Calculated properties

## Ni1 Ru3 (P-6m2), (11-20)-oriented surface, 6.7-Å-thick slab
DFT (r2SCAN) results
surface energy: 3.21 J/m2

## Al4 Cu3 (R3m), (11-20)-oriented surface, 4.1-Å-thick slab
hybrid DFT (HSE06) results
remark: doubtful: it includes the strain energy of another functional's geometry
surface energy: 1.14 J/m2

## Ba1 K1 Sb1 (F-43m), (110)-oriented surface, 17.3-Å-thick slab
DFT (PBEsol) results
surface energy: 0.36 J/m2

## ordered Hf0.2Zr0.4Ti0.4N (I4mm), (110)-oriented surface, 8.9-Å-thick slab
hybrid DFT (HSE06) results
remark: doubtful: it includes the strain energy of another functional's geometry
surface energy: 1.40 J/m2

## Al2 Fe8 Si1 (C2/m), (001)-oriented surface, 15.8-Å-thick slab
hybrid DFT (HSE06) results
remark: doubtful: it includes the strain energy of another functional's geometry
surface energy: 1.79 J/m2

## P1 Pd3 Pt1 (C2/m), (100)-oriented surface, 10.9-Å-thick slab
PET-MAD-S 1.6 (machine-learned potential) results
surface energy: 1.50 J/m2

## ordered Cd0.5Hg0.5S (P-4m2), (100)-oriented surface, 18.6-Å-thick slab
HISS results
remark: doubtful: it includes the strain energy of another functional's geometry
surface energy: 0.35 J/m2

## Ru1 Sn1 Ti1 V1 (F-43m), (110)-oriented surface, 6.7-Å-thick slab
DFT (LDA) results
remark: doubtful: it includes the strain energy of another functional's geometry
surface energy: 2.08 J/m2